Simulation summary

PBEsol on rescaled r2SCAN geometries (VASP) gives N substituting for Si at the (0001) stacking fault, (4,1) in Zhdanov notation, in silicon carbide (SiC) in P6₃mc (4H, Zhdanov sequence running toward the Si face, q = +1, with respect to the same defect at the bulk cubic site on the polar fault's low-energy side) (remark: not checked against measurements; uncertain by about 0.005 eV from the potential step across the fault) an E_site at d = 0.3 Å from the fault center (cation-face side, cubic layer) of 0.126 eV, a site energy at 2.2 Å from the fault center toward the anion face (cubic stacking) of 0.059 eV and a site energy at 4.7 Å from the fault center toward the anion face (cubic stacking) of -0.020 eV.
r2SCAN (VASP) predicts that Tl substituting for Ga at the (110) antiphase boundary in gallium(III) arsenide (GaAs) in F-43m (after in-plane rigid-body translation from the ideal structure, charge state 0, relative to the same site in the bulk) (remark: not checked against measurements; the reference site may not be converged) has an E_seg (0.9 Å from the fault midplane, coordinated by 1 Ga + 3 As) of -0.191 eV, an E_seg (3.0 Å from the fault midplane, coordinated by 4 As) of -0.080 eV, an E_seg (5.0 Å from the fault midplane, coordinated by 4 As) of 0.013 eV and an E_seg (7.0 Å from the fault midplane, coordinated by 4 As) of -0.046 eV.
r2SCAN (VASP) predicts that As_Ge at the ISF on the (111) plane in germanium (Ge) in Fd-3m (charge q = +1, vs. the same site in the bulk crystal) (remark: not checked against measurements) has a site energy ΔE in a hexagonal (ABA) stacking environment, 0.4 Å from the central plane of the planar defect of -0.030 eV, a site energy ΔE in a hexagonal (ABA) stacking environment, 2.9 Å from the central plane of the planar defect of -0.016 eV, an E_seg (cubic stacking, 3.7 Å from the fault midplane) of -0.012 eV and an E_seg (cubic stacking, 10.3 Å from the fault midplane) of 0.001 eV.